DFT results

GaZn3O4 (space group #121) by SevenNet-0 (machine-learned potential) -> volume 13 Å³/atom
MoW4Ta (space group #6) by r2SCAN meta-GGA -> volume 16 Å³/atom